formula, case, functional, remark, stable charge with the Fermi level at the VBM of Si [e], stable charge with the Fermi level at the CBM of Si [e]
interstitial C near the interface of HfO2/SiO2 on Si(001) (model 2), "0.1 Å into the amorphous SiO2 from interface 3, the second interface of SiO2 with HfO2, bonded to 2 O + 1 Si at charge +2, bonded to 1 Hf + 1 O + 1 Si at charge -1", hybrid DFT (HSE06), one site in one model; shallow levels aren't counted; includes a wider rearrangement of the stack, 2, -1
a Si vacancy near the interface of Si2N2O on Si(001), "9.0 Å into the Si from interface 2, at a site bonded to 4 Si", hybrid DFT (HSE06), one site in one model; shallow levels aren't counted; a nearby site is lower; a lower state of another sort isn't counted; the defect moves or rebonds away from this site; a broken-symmetry spin state, 1, -2
O dangling bond singly back-bonded to Si near the interface of SiO2 on an Si(111) substrate, distance from interface 1 into the amorphous SiO2: 4.2 Å, hybrid DFT (HSE06), one site in one model; shallow levels aren't counted; the defect moves or rebonds away from this site; its rebonding leaves an atom further out short of a bond, 1, 0.00
N_Si in the vicinity of the Si4O5N2/Si(001) interface, at a depth of 3.9 Å in the Si from interface 1, HISS, one site in one model; shallow levels aren't counted, 1, -1